{"formula": "CaTiIr2Ge", "sg": "I-4m2", "xc": "r²SCAN", "near-Fermi-level density of states (DOS, window half-width ≈ 0.2 eV) [states/eV per atom]": 0.629}
{"formula": "Al2BaSe2Te2", "sg": "Cccm, orthorhombic", "xc": "B1WC", "calculated electronic band gap [eV]": 3.02}
{"formula": "Mn14FeCo", "sg": "P4/mmm", "xc": "GGA-PBEsol", "remark": "doubtful: two programs disagree under PBEsol", "near-Fermi-level density of states (DOS, window half-width ≈ 0.4 eV) [states/eV per atom]": 1.277}
{"formula": "AlSc3N4(010) surface", "sg": "Pmmn, orthorhombic", "case": "11.1 Å thick layer", "xc": "PET-OMAD-S (machine-learned potential)", "surface energy σ [J/m²]": 1.20}
{"formula": "BiYO2I2", "sg": "P4mm, tetragonal", "xc": "rVV10", "C13 [GPa]": 17.03, "C33 [GPa]": 34.59, "C44 [GPa]": 12.73, "ν_VRH": 0.255}
{"formula": "TaHfGe(001) surface", "sg": "P4/nmm, tetragonal", "case": "14.8 Å thick layer", "xc": "r2SCAN+SOC", "calculated electronic band gap [eV]": 0.00}
{"formula": "Zn2Hg2S3Te", "sg": "Pm, monoclinic", "case": "Al incorporated on the Zn sublattice (site 2 of 4), substituted fraction x = 1/8", "xc": "DFT-LDA", "energy of substitution [eV]": -0.01}
{"formula": "MnNi6Zn", "sg": "P-6m2", "case": "neutral O interstitial, 24-atom cell", "xc": "GGA-PBEsol", "near-Fermi-level density of states (DOS, window half-width ≈ 0.4 eV) [states/eV per atom]": 1.089, "DOS spin polarization near E_F [%]": -9.54, "cell spin magnetic moment [μB]": 15.98, "highest spin magnetic moment among all atomic sites [μB]": 3.012}